First-principles data

Calculations on Cs2LiBiCl6 in Fm-3m, #225 with hybrid DFT (HSE06) yield an average volume per atom of 30.4 Å³/atom.
Calculations on Hf5Cu in P4/mmm, #123 with DFT (PBEsol) yield an average volume per atom of 19.8 Å³/atom.
With hybrid DFT (HSE06), we obtain for VIrNi in P63/mmc an average volume per atom of 12.3 Å³/atom.
Calculations on Pb3Sn2S3Se2 in R3m, #160 with DFT (r2SCAN) yield an average volume per atom of 26.9 Å³/atom.
Calculations on Zr2AgCu in P4mm with DFT (r2SCAN) yield an average volume per atom of 18.7 Å³/atom.
With DFT (r2SCAN), we obtain for NbVPd2 in P4/mmm, #123 an average volume per atom of 15.0 Å³/atom.
Calculations on Na2LiFe3O6 in C2/m, #12 with MACE-MPA-0 (machine-learned potential) yield an average volume per atom of 10.8 Å³/atom.
With hybrid DFT (HSE06), we obtain for Ti2CoRuPt2Al2 in C222 an average volume per atom of 14.1 Å³/atom.